formula; system; theory; minimum F-Zr distance between adsorbate F and surface Zr [Å]; minimum Ti-O distance between adsorbate Ti and surface O [Å]; largest Ti-F bond length change, adsorbed minus free molecule [Å]
TiF4 adsorbate on a bare m-ZrO2(-111) slab; molecular adsorption, coverage 0.75 nm⁻²; r2SCAN+rVV10; 2.15; 1.82; 0.297